First-principles data

Ac2CuSbSe5 [No. 62]; derived from perturbation theory for the dielectric response (r2SCAN); mean Born charge of Sb: 5.04 e; largest principal refractive index: 3.46
Nd2CuSbSe5 [No. 62]; derived from perturbation theory for the dielectric response (r2SCAN); mean Born charge of Sb: 5.85 e; largest principal refractive index: 3.98
Mn6Sb2S9 [No. 162]; derived from Berry phases for the Born charges (r2SCAN+rVV10); mean Born charge of Sb: 5.45 e